Simulation summary

The etch reaction CuCl2(s) + CH3SH(g) → CuCl(SCH3)(g) + HCl(g) of crystalline CuCl<sub>2</sub> in C2/m was studied in HSE06-D3(BJ)//r2SCAN+rVV10 (remark: only r2SCAN+rVV10 has a lab check's verdict), where its overall reaction energy per atom removed equals 1.96 eV.
Within r2SCAN on HSE06 geometries, Mg on Al's site next to a vacancy of N in wurtzite AlN in P63mc (charge -1, spin 1/2, about Cs symmetry, nucleus: Al with 3 N at 1.90 Å, with the most spin) (remark: the isotropic part lacks core polarization) is found to have an isotropic ²⁷Al hyperfine coupling a of 435 MHz and an axial ²⁷Al hyperfine coupling b (A∥ = a + 2b) of 27.2 MHz.
An O atom (neighbours Ga at 1.85 Å (which has 4 O), Ga at 1.88 Å (4 O), Ga at 1.91 Å (4 O)) in amorphous Ga-Zn oxide (Ga:Zn = 1:1) (defect-free, quenched sample 7, 1 eV broadening, energy scale calibrated to ZnO's measured peak) was studied in r2SCAN with half a core hole (remark: such values missed their lab check; a learned potential made the glass), where its onset of the O K-edge absorption (where the cross-section reaches 0.25 Mb) equals 533.41 eV, its centroid of the O K-edge absorption (over 528 to 548 eV) equals 539.19 eV and its peak energy of the O K-edge absorption (the only peak) equals 537.9 eV.
a freestanding (101)-oriented tetragonal HfO<sub>2</sub> (P42/nmc) thin film with a thickness of 6 cation layers (indexed on a 3.6 × 3.6 × 5.2 Å cell, with 2 H2O taken up on each face, doped with 1 Si for Hf per 45 Å² cell, dopants in the middle layers) was studied in r2SCAN+rVV10 (remark: not checked against measurements), where its solution energy (taking up α-cristobalite and giving off monoclinic HfO2) equals 0.844 eV per Si.
the gas-phase ligand exchange TaH3Cp2 + Zn(C2H5)2 → TaH2(C2H5)Cp2 + ZnH(C2H5) was studied in ωB97M-V//ωB97X-D3(BJ), where its Eckart tunneling factor at the highest transition state (100 °C) equals 1, its Eckart tunneling factor at the highest transition state (200 °C) equals 1, its Eckart tunneling factor at the highest transition state (300 °C) equals 1 and its Eckart tunneling factor at the highest transition state (400 °C) equals 1.
Within DFT-r2SCAN, an O atom (bonded to 3 Ga at 1.87 to 2.14 Å) in amorphous indium gallium zinc oxide with an atomic ratio of In:Ga:Zn = 1:4:1 (melt-quench model no. 6, without defects) (remark: such values missed their lab check; a learned potential made the glass) is found to have a quadrupole coupling C_Q of ¹⁷O of 6.40 MHz and a field-gradient asymmetry η of 0.75.
An N atom (in C2H6N; bonded to 2 C, and to 2 Ga of the surface) of reacted SiMe2(NMe2)2 (split into C4H12NSi (on Ga and O) and C2H6N (on Ga)) on pristine β-Ga<sub>2</sub>O<sub>3</sub>(010) (adsorbed at a surface density of 0.73 × 10¹⁴ per cm²) was studied in r2SCAN+rVV10 (remark: the surface is metastable, as it has a lower form; other products may be lower), where its bond length N-C equals 1.49 Å, its shortest bond length N-Ga (to the surface) equals 2.01 Å, its longest bond length N-Ga (to the surface) equals 2.05 Å and its height above the adsorbate-free surface's top heavy atom equals 1.3 Å.
Within HSE06 ΔSCF on r2SCAN+rVV10 geometries, a surface Ga atom (bonded to 3 N, and to Cl of the adsorbate; level with the adsorbate-free surface's top heavy atom; one of 2 alike) beside intact adsorbed HfCl4 on bare GaN(10-10) surface (adsorbed at a surface density of 1.01 × 10¹⁴ per cm²) (remark: its lab check passed, but had no case like this; its calibration, in a metal, may not carry over) is found to have a core-level Ga 2p3/2 binding energy (from the vacuum level of the adsorbate-free surface, calibrated to one measured line) of 1121.97 eV.
A Zn atom (bonded to 4 O and 1 H; to 4 O without the defect; 1.93 Å from the defect) at interstitial H (charge -1; as H on metal; nearest metals Zn at 1.9 Å, In at 1.9 Å, Zn at 1.9 Å, Zn at 3.2 Å and Zn at 3.2 Å) in amorphous In-Zn oxide (In:Zn = 1:2) was studied in DFT-r2SCAN (remark: not checked against measurements; a learned potential made the glass; usually not the lowest form at this charge; includes a lasting rearrangement of the glass; without the cell's charged background, about 0.2 eV higher per unit of positive charge; with the core hole its sign may differ), where its initial-state Zn 1s binding-energy shift (relative to its element's mean in the defect-free film) equals 0.17 eV and its initial-state Zn 1s binding-energy shift (relative to the same atom without the defect) equals -0.13 eV.
Within optB88-vdW//rev-vdW-DF2, adsorbed AlCl2 on the Al-terminated ZrAl3(110) slab in the D0₂₃ structure (remark: the same calculation in rev-vdW-DF2 missed its lab check) is found to have a formation energy (against Al(s), HCl(g) and H2(g)) of -3.57 eV.
Within binary-encounter-Bethe (BEB) theory on G0W0 levels//ωB97X-D3(BJ), gaseous SnH2(NMe3) (name: dihydrido(trimethylamine)tin) (remark: not checked against measurements) is found to have an electron energy at the peak of the ionization cross section of 64 eV.
heavily Mg-doped InAlP<sub>2</sub> (P-4m2) with 3.12% substitution on the In sublattice (3.4×10²⁰ cm⁻³) (long-range-ordered alloy, regularly spaced neutral dopants, constrained to the pristine r2SCAN cell, no SO coupling) was studied in LAK on r2SCAN geometries (remark: not checked against measurements), where its Fermi level below the valence band edge (undoped host with as many holes in rigid bands) equals 0.142 eV and its density of states at the Fermi level (undoped host with as many holes in rigid bands) equals 4.5e+21 per eV per cm³.
tetragonal P42/nmc ZrO<sub>2</sub> with V substituting 12.5% of the cation sites and N substituting 6.25% of the anion sites (zero external stress, random alloy modelled by one Zr<sub>28</sub>V<sub>4</sub>O<sub>60</sub>N<sub>4</sub> SQS) was studied in HSE06 on r2SCAN+rVV10 geometries (remark: not checked against measurements; the polar phase is strongly distorted; a more distorted form of the stress-free polar phase is lower; the tetragonal cell is distorted, and is tetragonal only on average), where its highest filled level relative to the polar Pca21 phase's (aligned at the anions) equals -0.03 eV and its lowest empty level relative to the polar Pca21 phase's (aligned at the anions) equals -0.12 eV.
Within RPBE, Cl substituting for Co at the coincidence interface of B20 CoSi(001) with bcc Ta(110) (one impurity atom per 1.15 nm², near-coincidence match of 6:15 surface cells, in-plane rotation 1°, misfit accommodated by straining the tantalum 2.7% and -3.2%) (remark: not checked against measurements; an idealized interface, with no sites tried inside the Ta; the interface was relaxed in a higher electronic state; the solute relaxes over 1 Å off that site) is found to have a segregation energy from a substitutional site in bulk CoSi (negative if bound) (most stable site) of -3.68 eV.
The nearest metal to an H on metal at an O vacancy holding one H (charge +1) in amorphous Ga-Zn mixed oxide with a molar Ga-to-Zn ratio of 1:5 was studied in r2SCAN ΔSCF (remark: not checked against measurements; a learned potential made the glass; some sites include a lasting rearrangement of the glass), where its scatter (1σ) of the core-level Ga 2p binding-energy shift (over 10 sites where that is Ga) equals 0.33 eV and its scatter (1σ) of the core-level Zn 2p binding-energy shift (over 12 sites where that is Zn) equals 0.26 eV.
Within DFT-r2SCAN, an ordered substitutional alloy with In occupying 1/16 of the Ge sites in Ge in #227 (cell formula Ge<sub>15</sub>In, SG F-43m, charge 0, tensile axis [111], other σ<sub>ij</sub> = 0) is found to have a distance between the Ge-Ge neighbours that the load stretches most (at 0% tensile strain) of 2.497 Å, a distance between the Ge-Ge neighbours that the load stretches most (at 1% tensile strain) of 2.512 Å, a distance between the Ge-Ge neighbours that the load stretches most (at 2.5% tensile strain) of 2.538 Å, a distance between the Ge-Ge neighbours that the load stretches most (at 5% tensile strain) of 2.584 Å, a distance between the Ge-Ge neighbours that the load stretches most (at 7.5% tensile strain) of 2.638 Å and a distance between the Ge-Ge neighbours that the load stretches most (at 10% tensile strain) of 2.701 Å.